r2SCAN run on PtNi3S6 (R3, rhombohedral) finished: V/N = 15 A^3/atom
r2SCAN run on Mg4TaNbN6 (Cm), at 10 GPa (remark: without LO-TO splitting) finished: highest-frequency Γ mode without LO–TO splitting = 862 1/cm
SOGGA11 run on GaN, [1-100] axis strained uniaxially by -2.4% finished: calculated bandgap = 2.0 eV [lab value: unstrained GaN (P63mc): band gap 3.5 eV (bulk)]
HSEsol run on NaZnAsO4 (I-4, tetragonal), +2% strain along [100], no Poisson relaxation finished: calculated bandgap = 4.8 eV